DFT results

When an isolated pair of neutral Y and Xe atoms (lowest electronic state found, relative to the separate atoms) is calculated with scalar-relativistic MP2 (remark: not checked against measurements), the interaction energy (1.5 Å apart) is 49.33 eV, the interaction energy (1.6 Å apart) is 35.12 eV, the interaction energy (1.8 Å apart) is 18.00 eV, the interaction energy (2.2 Å apart) is 4.930 eV, the interaction energy (2.4 Å apart) is 2.532 eV and the interaction energy (2.6 Å apart) is 1.320 eV.
We ran scalar-relativistic r²SCAN on an isolated neutral Kr–Au atom pair (lowest electronic state found, relative to the separate atoms) (remark: not checked against measurements) and found that its interaction energy (2.4 Å apart) is 0.414 eV, its interaction energy (2.6 Å apart) is 0.124 eV, its interaction energy (2.8 Å apart) is 0.008 eV and its interaction energy (3 Å apart) is -0.038 eV.